## trimethylsilylated α-cristobalite SiO₂(101), with 2.4 OSiMe3 and 2.4 OH per nm², reaction O-H* + InMe3 → O-InMe2* + CH4 (first ligand exchange), 1.63 nm² surface cell
HSE06-D3(BJ)//r2SCAN+rVV10 results
remark: r2SCAN+rVV10 missed its lab check on barriers
barrier height ΔE‡ referenced to the adsorbed reactant state: 0.76 eV
energy of the transition state with respect to the infinitely separated reactants: 0.07 eV
activation barrier for the reverse reaction, starting from the adsorbed products: 1.43 eV
effective barrier with desorption included (largest climb from any state to a later one along the reaction path): 0.76 eV